DFT results

CF2CCHC(CF2)OH adsorbed on the Al-terminated θ-CuAl2(001) surface; rev-vdW-DF2 (remark: some starts fell apart, so it may be short-lived); minimum adsorbate–surface C–Al distance: 2.02 Å; oxygen–carbon bond length in the adsorbate: 1.34 Å; maximum C-C bond length within the adsorbate: 1.52 Å; longest C-F bond length in the adsorbate: 1.50 Å
CHNCH2CH2N on the mixed aluminum/nickel-terminated NiAl (110) surface; rev-vdW-DF2; minimum adsorbate–surface C–Al distance: 2.00 Å; minimum adsorbate–surface C–Ni distance: 2.08 Å; minimum adsorbate–surface N–Al distance: 1.86 Å; minimum adsorbate–surface N–Ni distance: 1.94 Å; longest C-N bond length in the adsorbate: 1.48 Å; length of the C–C bond in the adsorbed state: 1.54 Å
HCN on the Al-terminated (110) surface of Al3Ta; rev-vdW-DF2; minimum adsorbate–surface C–Al distance: 2.07 Å; minimum adsorbate–surface C–Ta distance: 2.38 Å; minimum adsorbate–surface N–Al distance: 1.91 Å; minimum adsorbate–surface N–Ta distance: 2.27 Å; carbon–hydrogen bond length in the adsorbate: 1.12 Å; carbon–nitrogen bond length in the adsorbate: 1.43 Å
CH3CH on the Al-terminated (100) surface of RuAl; rev-vdW-DF2; minimum adsorbate–surface C–Al distance: 2.05 Å; longest C-H bond length in the adsorbate: 1.11 Å; length of the C–C bond in the adsorbed state: 1.53 Å
cyclo-[CCCHCHCH] on Al-terminated Al3Ti(110); rev-vdW-DF2; minimum adsorbate–surface C–Al distance: 2.05 Å; minimum adsorbate–surface C–Ti distance: 2.41 Å; maximum C-C bond length within the adsorbate: 1.47 Å; carbon–hydrogen bond length in the adsorbate: 1.09 Å
SiC adsorbed on Al/Sc-terminated Al3Sc(111); rev-vdW-DF2; minimum adsorbate–surface C–Al distance: 2.00 Å; minimum adsorbate–surface C–Sc distance: 2.12 Å; minimum adsorbate–surface Si–Al distance: 2.58 Å; carbon–silicon bond length in the adsorbate: 1.85 Å
1,3-dimethylimidazol-2-ylidene adsorbed on amorphous Al2O3 with 7.2 OH per nm², adsorbed as the whole molecule, 0.90 per square nanometre; r2SCAN+rVV10 (remark: one small patch, and a learned potential made the glass; the surface is metastable, as it has a lower form); shortest C-Al bond length between adsorbate and surface: 2.09 Å; largest change in C–N bond distance upon adsorption: 0.012 Å